Computed values

Compound, Symmetry, Theory, Result
Sc4As2SeS, P2/m, r²SCAN, avg. Bader charge (Sc) 1.65 e; avg. Bader charge (As) -1.80 e; avg. Bader charge (Se) -1.46 e; avg. Bader charge (S) -1.54 e
Al2Cu2SSe3, "C2, monoclinic", r²SCAN, avg. Bader charge (Cu) 0.45 e; avg. Bader charge (Al) 2.24 e; avg. Bader charge (Se) -1.32 e; avg. Bader charge (S) -1.42 e